Simulation summary

rutile stannic oxide, aluminum substitutional on tin (AlSn) by DD-RSH-CAM → off-centre displacement of the Al atom at charge +3 1.26 Å